{"formula": "ScHf3S6", "sg": "C2/m", "case": "(001) surface, ending in half a plane of Hf over 3 S", "xc": "DFT-r2SCAN", "Hf surface-atom displacement along the outward normal, referenced to the slab center [Å]": -0.53}
{"formula": "hexagonal diamond Si", "sg": "P63/mmc", "case": "(10-10) surface, ending in Si over Si", "xc": "DFT-r2SCAN", "computed electronic band gap of the surface [eV]": 0.00}
{"formula": "BK3S3 (100)", "sg": "No. 14", "case": "outermost layer K, subsurface S, from the bulk band edges", "xc": "r²SCAN+rVV10", "conduction band minimum below the vacuum level [eV]": 0.9}
{"formula": "titanium trialuminide", "sg": "No. 139", "case": "dilute-limit Zn incorporation", "xc": "DFT-r2SCAN", "remark": "it replaces Al; with a chemical potential of -0.34 eV for the replaced atom", "impurity solution energy relative to its pure element [eV]": -0.22}
{"formula": "Ni5Sc6 (001)", "sg": "No. 71", "case": "outermost layer Sc2Ni, subsurface Sc2Ni and Ni and, on the other side, outermost layer Sc2Ni, subsurface Ni", "xc": "DFT-r2SCAN", "average surface energy [J/m^2]": 1.36, "average tensile surface stress (τ_11 + τ_22)/2 [N/m]": 1.2}
{"formula": "rubidium indium pyrophosphate (110)", "sg": "No. 14", "case": "outermost layer O, subsurface a half layer of Rb2O2 and Rb", "xc": "DFT-r2SCAN", "γ_surf [J/m^2]": 0.5}
{"formula": "Br6Mg2Ni", "sg": "No. 12", "xc": "r²SCAN+U+rVV10", "E_exf per unit area [meV/Å^2]": 12.3, "energy of exfoliation [meV per atom]": 51, "monolayer IP [eV]": 7.30, "depth of the monolayer conduction band minimum below the vacuum level [eV]": 4.53}
{"formula": "Sb16Se21S3", "sg": "P-1", "case": "neutral Sb vacancy, site 2i at 0.21 0.88 0.97, Sb-rich", "xc": "r²SCAN+rVV10", "ΔE_f [eV]": 2.1}
{"formula": "MgO", "sg": "Fm-3m", "case": "Na on Mg's site next to Sc on Mg's site", "xc": "DFT-r2SCAN", "lowest energy found relative to the nearest-neighbour configuration for defects 4.21 Å apart in charge state 0 [eV]": 0.10}
{"formula": "silicon disulfide (100)", "sg": "No. 14", "case": "outermost layer S, subsurface S and Si", "xc": "r²SCAN+rVV10", "γ_surf [J/m^2]": 0.1}
{"formula": "orthorhombic B12C2Mg", "case": "point defect V_{C}", "xc": "DD-RSH-CAM", "(−/2−) CTL above the VBM [eV]": 2.28, "(−/2−) CTL below the CBM [eV]": 0.79}
{"formula": "CdSe5Zn4", "sg": "No. 160", "case": "point defect V_{Cd}", "xc": "DFT-HSE06", "(−/2−) CTL above the VBM [eV]": 0.94, "(−/2−) CTL below the CBM [eV]": 0.97}
{"formula": "zinc-blende GaAs", "sg": "F-43m", "case": "O on As's site", "xc": "DFT-r2SCAN", "metastable (+/0) CTL above the VBM [eV]": 0.76}
{"formula": "zinc sulfide", "sg": "No. 156", "case": "point defect Zn_{i}", "xc": "r²SCAN with HSE06 band edges", "remark": "further charges may be stable", "0–0 transition energy for hole capture starting from charge state +1 [eV]": 2.27, "Franck–Condon shift for hole capture at charge +1 [eV]": 0.84, "E_em (radiative h⁺ capture, initial charge +1) [eV]": 1.44, "PL FWHM (300 K, hole capture, initial charge +1) [eV]": 0.51}
{"formula": "indium arsenide", "case": "neutral point defect V_{As}, As-rich limit", "xc": "r²SCAN+rVV10", "ΔE_f [eV]": 2.7}
{"formula": "AgNb3O8", "sg": "Ibam", "case": "(011) surface, ending in O over O", "xc": "DFT-r2SCAN", "average surface stress (f_xx + f_yy)/2 (positive in tension) [N/m]": 3.1}
{"formula": "SbSiV6 (100)", "sg": "No. 200", "case": "outermost layer V, subsurface V2Si", "xc": "DFT-r2SCAN", "E_vac − E_F [eV]": 3.8}
{"formula": "tetragonal zinc fluoride (100)", "case": "outermost layer F, subsurface Zn, from the bulk band edges", "xc": "DFT-r2SCAN", "E_vac − E_VBM [eV]": 9.1}
{"formula": "La5Te4Zn (100)", "sg": "No. 87", "case": "outermost layer a half layer of LaTe, subsurface LaZn", "xc": "r²SCAN+rVV10", "E_vac − E_F [eV]": 2.9}
{"formula": "potassium aurate (010)", "sg": "No. 47", "case": "outermost layer a half layer of K, subsurface AuO2, from the bulk band edges", "xc": "DFT-HSE06", "E_vac − E_VBM [eV]": 3.8}
{"formula": "MnTa2Te6", "sg": "C2/m", "case": "(20-1) surface, ending in Te over 2 Te", "xc": "r²SCAN+rVV10", "Te surface-atom displacement along the outward normal, referenced to the slab center [Å]": -0.01}
{"formula": "aluminum nitride", "case": "V_{Al}-Ge_{Al}", "xc": "DFT-HSE06", "remark": "another spin is within 0.1 eV", "magnetic moment (q = +2) [μB]": 0, "magnetic moment (q = +1) [μB]": 3}
{"formula": "CuOSbSe (110)", "sg": "No. 39", "case": "outermost layer Sb, subsurface Se", "xc": "DFT-r2SCAN", "average surface stress (f_xx + f_yy)/2 (positive in tension) [N/m]": -0.2}
{"formula": "Ca4O10Ti3", "sg": "No. 61", "case": "neutral point defect V_{Ti}, 8c site (0.0, 0.01, 0.86), under Ti-rich conditions", "xc": "DFT-r2SCAN", "ΔE_f [eV]": 14.0}
{"formula": "MoSe4W (0001)", "sg": "No. 164", "case": "outermost layer Se, subsurface W, Se, Se and Mo", "xc": "r²SCAN+rVV10", "energy per unit area to cleave the crystal [meV/Å^2]": 24.7, "average surface stress (f_xx + f_yy)/2 (positive in tension) [N/m]": 0.0}
{"formula": "calcium carbonate (10-1)", "sg": "No. 2", "case": "outermost layer 2 O, subsurface C", "xc": "DFT-r2SCAN", "O surface-atom displacement along the outward normal, referenced to the slab center [Å]": -0.15}
{"formula": "B3La2Na3O9 (010)", "sg": "No. 38", "case": "outermost layer LaB, subsurface O", "xc": "DFT-r2SCAN", "La surface-atom displacement along the outward normal, referenced to the slab center [Å]": -0.08, "B surface-atom displacement along the outward normal, referenced to the slab center [Å]": -0.29}
{"formula": "PZT 50/50", "sg": "No. 99", "case": "point defect Nb_{Zr}", "xc": "r²SCAN with HSE06 band edges", "remark": "further charges may be stable", "PL FWHM (300 K, hole capture, initial charge 0) [eV]": 0.57}
{"formula": "Al3Hf5N", "sg": "No. 193", "case": "dilute-limit Co incorporation", "xc": "DFT-r2SCAN", "remark": "it replaces Hf; with a chemical potential of -0.28 eV for the replaced atom", "impurity solution energy relative to its pure element [eV]": -0.01}
{"formula": "PbCl2-type barium fluoride", "case": "point defect O_{F}, multiplicity 4, Wyckoff letter c, fractional position 0.36, 0.25, 0.43", "xc": "DD-RSH-CAM", "(3+/2+) CTL above the VBM [eV]": 0.98, "(3+/2+) CTL below the CBM [eV]": 11.57, "(2+/+) CTL above the VBM [eV]": 3.05, "(2+/+) CTL below the CBM [eV]": 9.49, "(+/0) CTL above the VBM [eV]": 4.39, "(+/0) CTL below the CBM [eV]": 8.16}
{"formula": "AcH2Br", "sg": "P-3m1", "xc": "r²SCAN+rVV10", "computed E_g^dir [eV]": 3.89, "computed SOC-corrected band gap [eV]": 3.24}
{"formula": "IGZO", "sg": "No. 10", "case": "H_{i}-Sn_{In}, atomically ordered alloy", "xc": "DFT-r2SCAN", "remark": "at or just beyond a band edge in HSE06", "(2+/0) CTL above the VBM [eV]": 2.30}